crystal  space group  system  theory  energy of formation of the defect with the Fermi energy at the gap centre, in the growth limit that favours it [eV]
KTl3UO5  Cm  N on O's site  the study of a defect (r²SCAN, against HSE06's band edges)  3.07